Calculated properties

crystal & space group & system & functional & remark & result \\
\hline
rhombohedral Ga₂Mg & #155 & - & PBEsol & - & density of states within about 0.2 eV of the Fermi energy 0.340 states/eV per atom; unscreened plasma energy averaged over polarisation directions 9.251 eV; Drude plasma energy ħω_p along the c axis 9.530 eV; ρ_0λ averaged over transport directions 7.399 10⁻¹⁶ Ω m²; ρ_0 × λ (∥ c) 6.877 10⁻¹⁶ Ω m² \\
tetragonal AlRhMoNb & #99 & - & LDA & - & density of states within about 0.2 eV of the Fermi energy 0.851 states/eV per atom; mean Fermi velocity ⟨v_F⟩ 2.906 10⁵ m/s \\
CaLu2Au3 & P4/mmm & - & HSE06 & - & density of states within about 0.2 eV of the Fermi energy 0.487 states/eV per atom \\
orthorhombic TiZr₂Si₆ & #21 & - & PBEsol & - & density of states within about 0.2 eV of the Fermi energy 0.448 states/eV per atom; Hill-averaged shear modulus G_H 104.3 GPa; polycrystalline Young's modulus (Hill) 252.1 GPa; Poisson's ratio (Voigt–Reuss–Hill average) 0.208; longitudinal wave velocity of the polycrystalline aggregate 7.722 km s⁻¹; shear sound speed (polycrystalline) 4.688 km s⁻¹ \\
trigonal Sn₂NbS₂Se₄ & #156 & - & rSCAN & - & density of states within about 0.2 eV of the Fermi energy 0.266 states/eV per atom \\
rhombohedral manganese metal & #166 & biaxially strained by -1% in the (0001) plane & PBEsol & - & density of states within about 0.2 eV of the Fermi energy 1.362 states/eV per atom; mean Fermi velocity ⟨v_F⟩ 3.024 10⁵ m/s; E(ε) − E(0) 3.984 meV/atom; mean in-plane normal stress in the tension-positive convention -6.517 GPa \\
PbSi3 & P-4m2 & - & SCAN & - & density of states within about 0.2 eV of the Fermi energy 0.042 states/eV per atom \\
BaSb2O6 & P4/mmm & +2% biaxial strain in the (001) plane & MS1 & - & density of states within about 0.2 eV of the Fermi energy 0.256 states/eV per atom; E(ε) − E(0) 10.20 meV/atom; mean in-plane normal stress in the tension-positive convention 5.747 GPa \\
orthorhombic Mn₂V₃TaTi₄ & #38 & +3% [100] uniaxial strain & HSE03+SOC & - & density of states within about 0.2 eV of the Fermi energy 0.919 states/eV per atom \\
orthorhombic PtRhWV & #47 & +1.5% shear, axes [100] and [001] & GAM & - & density of states within about 0.2 eV of the Fermi energy 0.590 states/eV per atom; mean Fermi velocity ⟨v_F⟩ 5.237 10⁵ m/s; E(ε) − E(0) 2.115 meV/atom; shearing stress (τ) 3.109 GPa \\
orthorhombic La₃NAs₂ & #71 & - & r²SCAN+SOC & - & density of states within about 0.2 eV of the Fermi energy 0.083 states/eV per atom \\
tetragonal InAu₆ & #123 & in the unit cell of Au₆Ag & r²SCAN+rVV10 & - & density of states within about 0.2 eV of the Fermi energy 0.300 states/eV per atom \\
tetragonal GaAlZr₄ & #97 & - & SCAN & - & density of states within about 0.2 eV of the Fermi energy 1.006 states/eV per atom \\
trigonal Au₂MgSrSi₂ & #164 & - & r2SCAN & - & density of states within about 0.2 eV of the Fermi energy 0.352 states/eV per atom \\
1T-zirconium ditelluride & - & [112̄0] axis strained by +3%, remaining dimensions unchanged & rVV10 & - & density of states within about 0.2 eV of the Fermi energy 0.294 states/eV per atom; mean Fermi velocity ⟨v_F⟩ 3.780 10⁵ m/s; E(ε) − E(0) 5.769 meV/atom; σ (uniaxial, tension positive) 1.959 GPa \\
tetragonal BiLa₂O₂ & #139 & biaxially strained by -1.6% in the (001) plane & WC & - & density of states within about 0.2 eV of the Fermi energy 0.155 states/eV per atom \\
tetragonal Mo₃Ta₂Ti & #123 & - & PBEsol & - & density of states within about 0.2 eV of the Fermi energy 1.080 states/eV per atom; Hill-averaged shear modulus G_H 56.15 GPa; polycrystalline Young's modulus (Hill) 155.4 GPa; elastic stiffness coefficient c11 340.2 GPa; elastic stiffness coefficient c12 156.1 GPa; elastic stiffness coefficient c13 172.3 GPa \\
tetragonal Fe₄Mo & #87 & - & r2SCAN & doubtful & density of states within about 0.2 eV of the Fermi energy 0.529 states/eV per atom; spin polarization near the Fermi level 7.76 %; maximum site-projected spin moment 2.575 Bohr magnetons \\
Ca2Mg2Au4AlGa & C222 & -3% biaxial strain in the (010) plane & SCAN & doubtful & density of states within about 0.2 eV of the Fermi energy 0.403 states/eV per atom \\
tetragonal Co₂MgB₂ & #139 & - & r2SCAN & - & density of states within about 0.2 eV of the Fermi energy 0.230 states/eV per atom; unscreened plasma energy averaged over polarisation directions 3.270 eV; in-plane Drude plasma frequency 3.654 eV; Drude plasma energy ħω_p along the c axis 2.319 eV; ρ_0λ averaged over transport directions 21.01 10⁻¹⁶ Ω m²; in-plane ρλ product 16.95 10⁻¹⁶ Ω m² \\
orthorhombic FeReB₂ & #38 & - & SCAN & - & density of states within about 0.2 eV of the Fermi energy 0.440 states/eV per atom; mean Fermi velocity ⟨v_F⟩ 4.116 10⁵ m/s; spin polarization near the Fermi level -24.36 %; maximum site-projected spin moment 2.161 Bohr magnetons \\
MgCu3S2Te2 & R3m & - & rev-vdW-DF2 & - & density of states within about 0.2 eV of the Fermi energy 0.564 states/eV per atom \\
TiRuSi2 & Pmn21 & - & PBEsol & - & density of states within about 0.2 eV of the Fermi energy 0.620 states/eV per atom \\
MgY2Co2 & Immm & at 1.5 GPa & LDA & - & density of states within about 0.2 eV of the Fermi energy 0.611 states/eV per atom \\
tetragonal SnAu₂MgCa & #119 & - & TPSS & - & density of states within about 0.2 eV of the Fermi energy 0.528 states/eV per atom \\
tetragonal SnCdAu₂Te₄ & #121 & - & LDA & - & density of states within about 0.2 eV of the Fermi energy 0.144 states/eV per atom \\
orthorhombic Zn₄Sr₃ & #71 & - & optB88-vdW & - & density of states within about 0.2 eV of the Fermi energy 0.863 states/eV per atom \\
hexagonal Ti₄GeC₂Sb & #187 & - & LAK & - & density of states within about 0.2 eV of the Fermi energy 0.509 states/eV per atom \\
Nb2W2MoC5 & P3m1 & - & OFR2 & - & density of states within about 0.2 eV of the Fermi energy 0.429 states/eV per atom \\
cubic Zn₃SnTe₄ & #215 & - & SCAN & - & density of states within about 0.2 eV of the Fermi energy 0.157 states/eV per atom \\
orthorhombic Ir₂RuW & #40 & - & HSE06 & doubtful & density of states within about 0.2 eV of the Fermi energy 0.312 states/eV per atom \\
tetragonal YLaCa₂ & #99 & - & r²SCAN+D3(BJ) & - & density of states within about 0.2 eV of the Fermi energy 1.329 states/eV per atom; mean Fermi velocity ⟨v_F⟩ 1.754 10⁵ m/s \\